Q: What does LAK give for Mg4PtPdGe2 (space group P-6m2, hexagonal)?
A: The DOS near E_F (about ±0.2 eV) is 0.217 states/eV per atom.

Task: estimate the revTPSS result for Sc3C2 (space group R-3m, rhombohedral) (at 15 GPa).
Answer: DOS near E_F (about ±0.2 eV) 0.546 states/eV per atom

Task: estimate the WC result for V5MnFe4 (space group P4/mmm, tetragonal) (+3% biaxial strain in the (001) plane).
Answer: DOS near E_F (about ±0.2 eV) 1.166 states/eV per atom, spin polarisation near the Fermi level 50.16 % and largest local magnetic moment (spin contribution) 0.896 μ_B

Task: estimate the BEEF-vdW result for NiCuAl2 (space group P4/mmm, tetragonal).
Answer: DOS near E_F (about ±0.2 eV) 0.221 states/eV per atom and Fermi velocity averaged over the Fermi surface 9.155 10⁵ m/s

Task: estimate the r2SCAN+rVV10 result for MoSTe (space group P3m1, trigonal).
Answer: DOS near E_F (about ±0.2 eV) 0.350 states/eV per atom

Task: estimate the rVV10 result for HfPt2Se5Te (space group P3m1) (+0.75% biaxial strain in the (0001) plane).
Answer: DOS near E_F (about ±0.2 eV) 0.182 states/eV per atom, strain energy 1.192 meV per atom and mean in-plane stress (negative in compression) 1.002 GPa

Q: What does GGA-PBEsol give for CrTiNbN3 (space group P3m1, trigonal)?
A: The DOS near E_F (about ±0.2 eV) is 0.408 states/eV per atom, the spin polarisation near the Fermi level is -6.64 % and the largest local magnetic moment (spin contribution) is 1.952 μ_B.

Task: estimate the r2SCAN meta-GGA result for Sc2Pd3Au4 (space group C2/m, monoclinic).
Answer: DOS near E_F (about ±0.2 eV) 0.476 states/eV per atom

Q: What does GGA-PBEsol give for HfZrTiN2 (space group Cm, monoclinic)?
A: The DOS near E_F (about ±0.2 eV) is 0.445 states/eV per atom.

Task: estimate the r2SCAN meta-GGA result for Ru3Co (space group Immm, orthorhombic) (on the lattice of Fe3Co).
Answer: DOS near E_F (about ±0.2 eV) 0.971 states/eV per atom, Fermi velocity averaged over the Fermi surface 3.676 10⁵ m/s, spin polarisation near the Fermi level 0.40 % and largest local magnetic moment (spin contribution) 1.891 μ_B

Q: What does r2SCAN meta-GGA give for HfFeNi6 (space group P4/mmm, tetragonal) (+2% uniaxial strain along [001], other dimensions held)?
A: The DOS near E_F (about ±0.2 eV) is 0.539 states/eV per atom, the spin polarisation near the Fermi level is -66.44 % and the largest local magnetic moment (spin contribution) is 3.290 μ_B.

Q: What does HSE03 give for Co2Pt2Ni3 (space group C2/m, monoclinic) (+1.6% uniaxial strain along [010])?
A: The DOS near E_F (about ±0.2 eV) is 0.346 states/eV per atom, the spin polarisation near the Fermi level is -34.62 %, the largest local magnetic moment (spin contribution) is 2.300 μ_B, the strain energy is 5.253 meV per atom and the uniaxial normal stress (compression negative) is -3.361 GPa.

Q: What does r2SCAN+D3(BJ) give for Cu2MoCl6 (space group R-3) (-1.5% biaxial strain in the (0001) plane)?
A: The DOS near E_F (about ±0.2 eV) is 0.467 states/eV per atom, the spin polarisation near the Fermi level is 99.95 %, the largest local magnetic moment (spin contribution) is 2.026 μ_B, the strain energy is 2.757 meV per atom and the mean in-plane stress (negative in compression) is -1.242 GPa.

Task: estimate the r2SCAN meta-GGA result for RhZn2Ga (space group P2_1/m, monoclinic) (+1% biaxial strain in the (001) plane, other dimensions held).
Answer: DOS near E_F (about ±0.2 eV) 0.360 states/eV per atom, strain energy 2.423 meV per atom and mean in-plane stress (negative in compression) 2.909 GPa

Task: estimate the DFT-LDA result for ditantalum boride (space group I4/mcm, tetragonal) (+1.5% biaxial strain in the (001) plane).
Answer: DOS near E_F (about ±0.2 eV) 0.486 states/eV per atom, strain energy 9.890 meV per atom and mean in-plane stress (negative in compression) 7.620 GPa

Task: estimate the LAK result for La2Pt3ZnSn4 (space group P-4m2, tetragonal).
Answer: DOS near E_F (about ±0.2 eV) 0.357 states/eV per atom